DFT results

bare TiN(100) surface, bis(ethylcyclopentadienyl)ruthenium adsorbed on a full inhibitor layer of 1,2-ethanedithiol (bound by ethanedithiol → C2H5S2* + ½ H2; 3.4 per nm²), less one molecule per cell,, 1.78 nm² periodic slab model by r2SCAN+rVV10 (remark: not checked against measurements; the reference layer relaxed to a lower form) -> molecular adsorption energy (negative if bound) -1.25 eV
α-cristobalite SiO2(101) with 4.9 Si-H per nm², reaction Mo(PhEt)2 → Mo(PhEt)* + PhEt (Mo(PhEt)2 = bis(ethylbenzene)molybdenum), 1.63 nm² cell by ωB97M-V//r2SCAN+rVV10 (remark: not checked against measurements) -> E(separated products) − E(separated reactants) 1.65 eV
monoclinic HfO2(-111) hydroxylated to 2.3 OH/nm² at terminal sites and 2.3 OH/nm² at bridging sites, reaction BuSH → SBu* + H* (by S-H scission; BuSH = butanethiol), 1.31 nm² periodic slab model by ωB97M-V//r2SCAN+rVV10 (remark: not checked against measurements) -> reaction energy with the products still adsorbed, referenced to the separated reactants -1.19 eV
bare Cu(111) surface, reaction AlEt3 → C6H14Al* + H* (by C-H scission; AlEt3 = triethylaluminium) at a full inhibitor layer of butanethiol (bound by BuSH → C4H9S* + ½ H2; 6.1 per nm²), cell footprint 1.48 nm², gas pressure set to 10 Pa by transition-state theory on optB88-vdW//r2SCAN+rVV10 (remark: not checked against measurements; a surface atom is drawn up, over an unknown barrier; from a constrained structure, not a true saddle; with estimated vibrations) -> log10 of the rate constant from the adsorbed state in s⁻¹ at 250 °C -14.1
bare W(110) surface, reaction Hf(NMe2)4 → Hf(NMe2)3* + NMe2* (Hf(NMe2)4 = tetrakis(dimethylamido)hafnium) at a full inhibitor layer of octylphosphonic acid (bound by OctPO3H2 → PC8H18O3* + ½ H2; 5.4 per nm²), cell footprint 1.48 nm², gas pressure set to 10 Pa by transition-state theory on r2SCAN+rVV10 (remark: not checked against measurements; a surface atom is drawn up, over an unknown barrier; from a constrained structure, not a true saddle; its electronic state is in doubt; the final products' energy is unknown; the inhibitors move aside, over an unknown barrier; with estimated vibrations) -> lg(r_net / s⁻¹) per site, competing pathways excluded, T = 150 °C -184.0, lg(r_net / s⁻¹) per site, competing pathways excluded, T = 250 °C -150.2, lg(r_net / s⁻¹) per site, competing pathways excluded, T = 350 °C -127.2
bare Ru(0001) surface, reaction Ru(tmm)(CO)3 → C7H5O3Ru* + H* (by C-H scission; Ru(tmm)(CO)3 = tricarbonyl(trimethylenemethane)ruthenium) at a full inhibitor layer of imidazole (bound by imidazole → C3H3N2* + ½ H2; 4.4 per nm²), less one molecule per cell,, 1.57 nm² periodic slab model by r2SCAN+rVV10 (remark: not checked against measurements) -> reaction energy with the products still adsorbed, referenced to the separated reactants -0.91 eV